* hexagonal Sr5V3O12I [P63/m, #176]: r2SCAN meta-GGA shear modulus G 29 GPa, elastic modulus (E) 73 GPa
* tetragonal GeSi7 [I-42m, #121]: r2SCAN meta-GGA shear modulus G 67 GPa, elastic modulus (E) 163 GPa
* monoclinic K4Sc14Se21 [C2/m, #12]: DFT-LDA shear modulus G 27 GPa, elastic modulus (E) 68 GPa
* triclinic YSbSi2As8Te6 [P-1, #2]: r2SCAN meta-GGA shear modulus G 8 GPa, elastic modulus (E) 22 GPa